Computed values

RhIr2Zn (C2/m, monoclinic)
functional: r²SCAN
avg. Im ε_inter for λ from 800 to 2500 nm: 76

Ba2CuAuSb2 (P-6m2)
functional: r²SCAN+rVV10
avg. Bader charge (Ba): 1.33 e
avg. Bader charge (Cu): -0.19 e
avg. Bader charge (Au): -0.84 e
avg. Bader charge (Sb): -0.82 e